Within optB88-vdW//r2SCAN+rVV10, the reaction N-H* + MoCl5 → N-MoCl4* + HCl at a full inhibitor layer of phenol (bound by phenol → C6H5O* + H*; 1.7 per nm²) on amorphous Si3N4 with 4.3 NH2 and 4.3 NH per nm² (1.16 nm² cell) (remark: not checked against measurements; its edge-sharing tetrahedra may be unusually reactive; one patch of a glass that a learned potential made; the slab has a lower form) is found to have a transition-state energy relative to the separated reactants of -0.68 eV, an activation energy from the adsorbed state of 1.01 eV, a change in transition-state energy on inhibition, inhibited minus uninhibited, most favourable site on each surface of 0.34 eV, a reaction energy from the separated reactants to the adsorbed products of -1.15 eV and a net reaction energy with reactants and products at infinite separation of -0.64 eV.

Within ωB97M-V//r2SCAN+rVV10, the reaction MoO2Br* + H2 → MoHO2* + HBr on hydroxylated monoclinic ZrO2(-111), with 4.5 bridging OH per nm², carrying the product of O-H* + MoO2Br2 → O-MoO2Br* + HBr (lateral cell area: 1.33 nm²) (remark: not checked against measurements; the adsorbed and transition states count from slightly different forms of the surface; the reference surface relaxed to a lower form) is found to have an activation energy from the adsorbed state of 1.85 eV.

Within optB88-vdW//r2SCAN+rVV10, the reaction [C4H9S]* + Ru(tmm)(CO)3 → [C4H9S]Ru(tmm)(CO)2* + CO (Ru(tmm)(CO)3 = tricarbonyl(trimethylenemethane)ruthenium) at a full inhibitor layer of butanethiol (bound by BuSH + OH* → C4H9S* + H2O; 4.1 per nm²), less one molecule per cell, on amorphous MoO3 with 4.1 × 10¹⁴ OH/cm² (model of Mo native oxide) (lateral cell area: 1.46 nm²) (remark: not checked against measurements; from a constrained structure, not a true saddle; one patch of a glass that a learned potential made) is found to have a transition-state energy relative to the separated reactants of 0.89 eV and an activation energy from the adsorbed state of 1.95 eV.

Within transition-state theory on optB88-vdW//r2SCAN+rVV10, the reaction HfCl4 → HfCl3* + Cl* at a full inhibitor layer of 1-hexene (bound by BuCHCH2 → C6H11* + ½ H2; 2.7 per nm²), less one molecule per cell, on bare Cu(111) (1.48 nm² cell, gas at 10 Pa) (remark: not checked against measurements; the inhibitors move aside, over an unknown barrier; the product can fall back, so it assumes a further step that takes 1 s; with estimated vibrations) is found to have a log10 of the site-normalized net reaction rate in s⁻¹ at 150 °C, with competing channels neglected of -2.3, a log10 of the site-normalized net reaction rate in s⁻¹ at 250 °C, with competing channels neglected of -2.4 and a log10 of the site-normalized net reaction rate in s⁻¹ at 350 °C, with competing channels neglected of -3.8.

Within optB88-vdW//r2SCAN+rVV10, the reaction [C7H7N]H* + Hf(NMe2)4 → [C7H7N]Hf(NMe2)3* + HNMe2 (Hf(NMe2)4 = tetrakis(dimethylamido)hafnium) at a full inhibitor layer of p-toluidine (bound by toluidine + OH* → C7H8N* + H2O; 4.2 per nm²), less one molecule per cell, on amorphous HfO2 surface with an OH density of 6.7 nm⁻² (lateral cell area: 1.19 nm²) (remark: not checked against measurements; one patch of a glass that a learned potential made; other bonds change too) is found to have a reaction energy from the separated reactants to the adsorbed products of 0.48 eV and a net reaction energy with reactants and products at infinite separation of -0.23 eV.

Bis(acetylacetonato)dioxomolybdenum adsorbed on a full inhibitor layer of (dimethylamino)trimethylsilane (bound by SiMe3(NMe2) → SiC5H14N* + ½ H2; 2.0 per nm²), less one molecule per cell, on bare tungsten(110) (at a gas pressure of 10 Pa, in a 1.48 nm² simulation cell) was studied in transition-state theory on optB88-vdW//r2SCAN+rVV10 (remark: not checked against measurements; with estimated vibrations), where its lg θeq for molecular adsorption at 250 °C, with no reactions considered equals 0.0.

Within optB88-vdW//r2SCAN+rVV10, tris(acetylacetonato)iridium adsorbed on a full inhibitor layer of (dimethylamino)trimethylsilane (bound by SiMe3(NMe2) → SiC5H14N* + ½ H2; 1.9 per nm²) on bare Ru(0001) (1.57 nm² cell) (remark: not checked against measurements) is found to have a molecular adsorption energy, E(surface + molecule) − E(surface) − E(molecule) of -1.06 eV.

Within transition-state theory on rev-vdW-DF2//r2SCAN+rVV10 (no better than guessing on published processes), the initial uptake of tetraisopropoxohafnium with no inhibitor on TiN(111) with a full O layer on the sites of the next N layer and one third of the O terminated by H, versus amorphous SiO2 (4.1 OH/nm²) (at 10 Pa precursor) (remark: this method missed its lab check on sticking probabilities; first steps on ideal surfaces, not a film's selectivity; one patch of a glass that a learned potential made; the slab has a lower form; this approach missed its lab check on selectivity; uptake on oxidised TiN may be too high) is found to have a decimal log of the ratio of uptake rates on oxidized TiN and on SiO2 at 150 °C of 0.0, a decimal log of the ratio of uptake rates on oxidized TiN and on SiO2 at 250 °C of 0.0 and a decimal log of the ratio of uptake rates on oxidized TiN and on SiO2 at 350 °C of 0.2.

RuO4 adsorbed on a full inhibitor layer of (dimethylamino)dimethyl(octyl)silane (bound by SiMe2(nOct)(NMe2) + H* → SiC10H23* + C2H7N; 2.8 per nm²), less one molecule per cell, on amorphous SiO2 with 4.1 OH per nm² (1.45 nm² cell) was studied in transition-state theory on HSE06-D3(BJ)//r2SCAN+rVV10 (remark: not checked against measurements; a better pose may have been missed; one patch of a glass that a learned potential made; the reference layer relaxed to a lower form; the slab has a lower form; with estimated vibrations), where its Arrhenius desorption activation energy of the intact molecule at 250 °C equals 0.37 eV, its log10[k_des,mol (s⁻¹)] at 150 °C equals 10.9, its log10[k_des,mol (s⁻¹)] at 250 °C equals 11.8 and its log10[k_des,mol (s⁻¹)] at 350 °C equals 12.4.

The reaction C12H28NSi* + H2 → SiMe2(nOct)(NMe2) + H* at a full inhibitor layer of (dimethylamino)dimethyl(octyl)silane (bound by SiMe2(nOct)(NMe2) → SiC12H28N* + ½ H2; 1.1 per nm²) on clean TiN(100) (lateral cell area: 1.78 nm²) was studied in r2SCAN+rVV10 (remark: this method missed its lab check on layers' densities and losses; the reference surface relaxed to a lower form), where its reaction energy from the separated reactants to the adsorbed products equals -0.58 eV, its net reaction energy with reactants and products at infinite separation equals 1.63 eV and its desorption energy of the gaseous by-product equals 2.21 eV.

Within r2SCAN+rVV10, MoF6 adsorbed on a full inhibitor layer of trimethoxy(propyl)silane (bound by Si(nPr)(OMe)3 → SiC5H13O2* + CH2O* + ½ H2; 2.0 per nm²), less one molecule per cell, on bare molybdenum(110) (lateral cell area: 1.54 nm²) (remark: the reference layer relaxed to a lower form) is found to have a closest approach of the molecule's F to any surface Mo atom of 2.14 Å, a min. d(Mo···Mo) between adsorbate and surface of 2.41 Å, a h(Mo) of the precursor above the uppermost heavy atom of the unperturbed layer of -3.3 Å and a Bader charge of the adsorbate of -2.31 e.

Bis(acetylacetonato)dioxomolybdenum adsorbed on bare platinum(111) (lateral cell area: 1.67 nm²) was studied in optB88-vdW//r2SCAN+rVV10 (remark: not checked against measurements; its electronic state is in doubt), where its molecular adsorption energy, E(surface + molecule) − E(surface) − E(molecule) equals -1.72 eV.

Within r2SCAN+rVV10, the reaction Ru(dmbd)(CO)3 → Ru(dmbd)(CO)2* + CO* (Ru(dmbd)(CO)3 = tricarbonyl(2,3-dimethylbutadiene)ruthenium) on bare TiC(100) (1.21 nm² cell) is found to have a Ru–C separation at the saddle point for the bond that breaks of 2.56 Å, a lower bound for the imaginary normal-mode frequency of the first-order saddle point of 50 cm-1 and a ZPE contribution to the energy of the transition state measured from the separated reactants of 0.01 eV.

The reaction Ge-H* + MoOCl4 → Ge-Cl* + MoHOCl3 on hydrogen-passivated Si0.5Ge0.5(100)-(2×1) surface with a single H on every dimer atom (lateral cell area: 1.22 nm²) was studied in HSE06-D3(BJ)//r2SCAN+rVV10 (remark: not checked against measurements; one random arrangement of the alloy), where its reaction energy from the separated reactants to the adsorbed products equals -0.83 eV, its net reaction energy with reactants and products at infinite separation equals -0.27 eV and its desorption energy of the gaseous by-product equals 0.57 eV.

Within transition-state theory on optB88-vdW//r2SCAN+rVV10, the reaction Hf(NEtMe)4 → Hf(NEtMe)3* + NEtMe* (Hf(NEtMe)4 = tetrakis(ethylmethylamido)hafnium) on bare Co(0001) (1.47 nm² cell, gas at 10 Pa) (remark: r2SCAN+rVV10 missed its lab check on sticking probabilities; crowded by its periodic images; from a constrained structure, not a true saddle; with estimated vibrations) is found to have a log10 of the site-normalized net reaction rate in s⁻¹ at 150 °C, with competing channels neglected of 4.1, a log10 of the site-normalized net reaction rate in s⁻¹ at 250 °C, with competing channels neglected of 4.1, a log10 of the site-normalized net reaction rate in s⁻¹ at 350 °C, with competing channels neglected of 4.0 and a log10 of the site-normalized net reaction rate in s⁻¹ at 450 °C, with competing channels neglected of 1.8.

Tricarbonyl(trimethylenemethane)ruthenium adsorbed on a full inhibitor layer of (dimethylamino)trimethylsilane (bound by SiMe3(NMe2) + H* → SiC3H9* + C2H7N; 2.8 per nm²), less one molecule per cell, on wurtzite-type CoO(0001) surface with a bridging OH coverage of 5.7 nm⁻² (model of the native oxide of Co) (lateral cell area: 1.40 nm²) was studied in transition-state theory on optB88-vdW//r2SCAN+rVV10 (remark: not checked against measurements; this method nearly closes the oxide's gap; with estimated vibrations), where its Arrhenius desorption activation energy of the intact molecule at 250 °C equals 0.84 eV, its log10[k_des,mol (s⁻¹)] at 150 °C equals 7.5, its log10[k_des,mol (s⁻¹)] at 250 °C equals 9.4 and its log10[k_des,mol (s⁻¹)] at 350 °C equals 10.7.